| crystal | system | method | remark | ground-state charge state in the p-type limit (EF at the Ge VBM) [e] | equilibrium defect charge for the Fermi level at EC of Ge [e] |
|---|---|---|---|---|---|
| H_i in the interfacial region of GeO2 on Ge(001) | 2.5 Å into the Ge from interface 2, bonded to 1 O at charge +1, bonded to 1 Ge at charge -1 | HISS | one site in one model; shallow levels aren't counted; includes a wider rearrangement of the stack; its depth differs with its charge | 1 | -1 |